[r2SCAN on HSE06 geometries] wurtzite GaN [No. 186], Ta atom occupying a Ga lattice site (Ta_Ga), charge +1, spin 1/2, about Cs symmetry, nucleus: Ga with 4 N at 1.92 to 1.96 Å, 3.27 Å from the atom with the most spin, mean of 2 alike (remark: the isotropic part lacks core polarization; in a test radical the isotropic part was over 25% off the all-electron value): isotropic hyperfine parameter a(⁶⁹Ga) = 180 MHz, b(⁶⁹Ga) (axial hf term, A∥ = a + 2b) = 5.62 MHz
[PBEsol on HSE06 geometries] beta-Ga₂O₃, vacancy–Li defect pair (V_O–Li_Ga), charge +2, spin 1, on the Ga site with 4 O at a mean 1.84 Å and the O site with 3 Ga at a mean 1.91 Å, about Cs symmetry, nucleus: Ga with 4 O at 1.82 to 1.86 Å, 3.3 Å from the atom with the most spin (remark: the isotropic part lacks core polarization): isotropic hyperfine parameter a(⁶⁹Ga) = -25.6 MHz, b(⁶⁹Ga) (axial hf term, A∥ = a + 2b) = 0.64 MHz
[PBEsol on HSE06 geometries] zinc-blende GaAs [No. 216], Mn atom occupying a Ga lattice site (Mn_Ga), charge 0, spin 2, about C3v symmetry, nucleus: Ga with 4 As at 2.45 to 2.46 Å, 4.0 Å from the atom with the most spin, mean of 3 alike (remark: the isotropic part lacks core polarization): isotropic hyperfine parameter a(⁶⁹Ga) = 16.6 MHz, b(⁶⁹Ga) (axial hf term, A∥ = a + 2b) = 0.09 MHz
[PBEsol on HSE06 geometries] InGaZnO₄ [No. 10], vacancy–W defect pair (V_Zn–W_In), Ga and Zn ordered in rows, charge 0, spin 1/2, on the In site with 6 O at a mean 2.19 Å, about C1 symmetry, nucleus: Ga with 5 O at 1.86 to 2.04 Å, 3.15 Å from the atom with the most spin (remark: sensitive to the k-mesh; the isotropic part lacks core polarization): isotropic hyperfine parameter a(⁶⁹Ga) = 205 MHz, b(⁶⁹Ga) (axial hf term, A∥ = a + 2b) = 2.21 MHz
[DFT-HSE06] zinc-blende GaP [F-43m], O on P's site next to interstitial H, charge +1, spin 1/2, about Cs symmetry, nucleus: Ga with 1 H at 2.19 Å and 3 P at 2.33 to 2.34 Å, with the most spin (remark: this charge is never the stable one; the isotropic part lacks core polarization): isotropic hyperfine parameter a(⁶⁹Ga) = 773 MHz, b(⁶⁹Ga) (axial hf term, A∥ = a + 2b) = 101 MHz